Computed values

| compound | symmetry | system | theory | result |
|---|---|---|---|---|
| CaLi₂Pt | P4/mmm, #123 | - | DFT-PBEsol | density of states within about 0.2 eV of the Fermi level 0.330 states/eV per atom; shear modulus (Hill average) 20.94 GPa; Young's modulus (Hill average) 53.69 GPa; elastic constant C11 78.54 GPa; elastic constant C12 54.30 GPa; elastic constant C13 18.58 GPa |
| CuV₅ | Cmmm, #65 | - | DFT-PBEsol | density of states within about 0.2 eV of the Fermi level 1.034 states/eV per atom |
| Mn | R-3m | -1% biaxial strain in the (0001) plane | DFT-PBEsol | density of states within about 0.2 eV of the Fermi level 1.362 states/eV per atom; mean Fermi velocity 3.024 10⁵ m/s; energy relative to the unstrained cell 3.984 meV/atom; mean in-plane stress, positive in tension -6.517 GPa |
| ThSi2-type yttrium disilicide | - | - | DFT-r2SCAN | density of states within about 0.2 eV of the Fermi level 0.381 states/eV per atom |